a free-standing (101) film of 8 cation layers cut from polar orthorhombic (Pca21) HfO2 (polar axis c, with 4 H2O taken up on each face per 36 Å² cell) was studied in r2SCAN+rVV10 (remark: not checked against measurements; it may have no barrier to the lower form; only metastable), where its cation sublattice layer spacing L1–L2 (L1 at the positive face of the polarization P) equals 1.675 Å, its cation sublattice layer spacing L2–L3 (L1 at the positive face of the polarization P) equals 1.861 Å, its cation sublattice layer spacing L3–L4 (L1 at the positive face of the polarization P) equals 1.840 Å, its cation sublattice layer spacing L4–L5 (L1 at the positive face of the polarization P) equals 1.834 Å, its cation sublattice layer spacing L5–L6 (L1 at the positive face of the polarization P) equals 1.842 Å and its cation sublattice layer spacing L6–L7 (L1 at the positive face of the polarization P) equals 1.826 Å.
a slab model of the orthorhombic Pca21 Hf0.5Zr0.5O2 (001) surface (free-standing, 6 cation layers) (polar axis c, Hf and Zr in alternate planes, with 1 H2O taken up on each face per 26 Å² cell, faces named by its polarization as cut) was studied in r2SCAN+rVV10 (remark: not checked against measurements; the film left that phase as it relaxed, and what it became depends on the search), where its cation sublattice layer spacing L1–L2 (L1 at the positive face of the polarization P) equals 2.635 Å, its cation sublattice layer spacing L2–L3 (L1 at the positive face of the polarization P) equals 2.649 Å, its cation sublattice layer spacing L3–L4 (L1 at the positive face of the polarization P) equals 2.630 Å, its cation sublattice layer spacing L4–L5 (L1 at the positive face of the polarization P) equals 2.650 Å and its cation sublattice layer spacing L5–L6 (L1 at the positive face of the polarization P) equals 2.646 Å.